{"formula": "PdCr2Te6", "sg": "#162", "case": "under 8 GPa", "xc": "LDA", "D(E) averaged from about 0.2 eV below to about 0.2 eV above E_F [states/eV per atom]": 0.420, "spin polarization around the Fermi energy [%]": 35.76, "largest on-site spin moment [μ_B]": 2.419}
{"formula": "Mn2Gd2O7", "sg": "#12", "case": "using the Gd2Ti2O7 cell parameters", "xc": "PBEsol", "net magnetization [μ_B/atom]": 1.82}
{"formula": "Zn2Ni4ZrGe", "sg": "#123", "xc": "PBEsol", "mean atomic volume [Å³/atom]": 12.8}
{"formula": "Au3Cu3Sn2", "sg": "Pmmm", "xc": "rev-vdW-DF2", "remark": "doubtful: it includes the strain energy of another functional's geometry", "formation energy from the elements [eV per atom]": -0.01}
{"formula": "triiron boride", "sg": "#121", "xc": "PBEsol", "unit-cell parameter a [Å]": 8.429, "cell parameter along the c axis [Å]": 4.144, "D_calc [g cm⁻³]": 8.046, "avg. NN distance r_NN [Å]": 2.110, "shortest B–neighbor distance in the first coordination shell [Å]": 2.093, "maximum first-shell B–neighbour separation r_max [Å]": 2.146, "experiment": "Fe3B (tetragonal, I-4): density = 7.3 g/cm³ (theoretical density)"}
{"formula": "cubic perovskite AgNiF3", "sg": "Pm-3m", "xc": "HSE06", "remark": "doubtful", "computed bandgap energy [eV]": 3.65}
{"formula": "Cu3N", "sg": "Pm-3m", "case": "+5.4% shear strain between [001] and [110]", "xc": "PBEsol", "energy difference ΔE with respect to the unstrained lattice [meV per atom]": 2.386, "σ_shear [GPa]": 1.059}
{"formula": "Sc2CrAu9", "sg": "P4/mmm", "xc": "r2SCAN", "D(E) averaged from about 0.4 eV below to about 0.4 eV above E_F [states/eV per atom]": 0.562, "spin polarization around the Fermi energy [%]": 3.24, "largest on-site spin moment [μ_B]": 4.055}